Computed values

compound  symmetry  method  R(450 nm) [%]  R(550 nm) [%]  R(633 nm) [%]  R(650 nm) [%]
Hf₂NbSn  P4/mmm, tetragonal  r²SCAN  50  48  49  50
C₃Nb₂Si₃V₄  C2/c, monoclinic  r²SCAN  43  49  50  50